formula, space group, method, remark, result
Rb₂Tb₂NpS₆, C2/m, r2SCAN+rVV10 shifted to the HSE06 gap, 4f levels left out, onset of direct absorption at 1 per μm 3.17 eV; computed onset above band gap 0.20 eV; onset of direct absorption at 10 per μm 3.94 eV; direct absorption at 589 nm 0.00 per μm; efficiency of an ideal solar cell 0.5 μm thick by direct absorption 1.9 %
KCuThSe₃, Cmcm, r2SCAN+rVV10, -, distance to the next valence band 0.05 eV
TiMo₃Ga₂C₂, P3m1, DFT-r2SCAN, -, shear modulus 112 GPa; Young's modulus 282 GPa; Poisson ratio 0.26; density 7.83 g/cm³; hydrostatic bulk modulus 193 GPa; universal anisotropy index 0.36
BaZr(AsO₄)₂, C2/m, DFT-r2SCAN, -, mean electron effective mass 1.20 electron masses
BaAgGaSn₂, I4̄m2, DFT-r2SCAN, -, states at the Fermi level per eV per atom of its element (Ba 5d) 0.18; states at the Fermi level per eV per atom of its element (Ag 4d) 0.044; states at the Fermi level per eV per atom of its element (Ga 4s) 0.11; states at the Fermi level per eV per atom of its element (Ga 4p) 0.16; states at the Fermi level per eV per atom of its element (Sn 5s) 0.030; states at the Fermi level per eV per atom of its element (Sn 5p) 0.29
SrCa₂CdF₈, Pmmm, DFT-r2SCAN, -, mean Bader basin volume (Sr) 15.6 Å³; mean Bader basin volume (Ca) 11.5 Å³; mean Bader basin volume (Cd) 13.9 Å³; mean Bader basin volume (F) 14.4 Å³
SrCaNi₈Sn₄, I422, DFT-r2SCAN, -, resistivity times mean free path along worst axis 20.3 ×10⁻¹⁶ Ω m²
V₄AuGeN₂, P6̄m2, DFT-r2SCAN, -, magnetisation 0.011 T; spin polarisation at Fermi level 15 %